When H diffusion along the (11-23)[1-100] symmetric tilt grain boundary in hcp Ru is calculated with DFT (PBEsol) (remark: the same calculation in r2SCAN missed its lab check), the segregation energy from its most stable site in bulk Ru (negative if bound) is -0.25 eV.